Calculated properties

We ran HSEsol on LaRh₂ZnIn₂ (Cccm) (remark: doubtful: the cell and its end members may not have kept one structure) and found that its formation energy referenced to the P6/mmm phases of LaRh₂Zn₃ and LaRh₂In₃ is 5.981 meV atom⁻¹.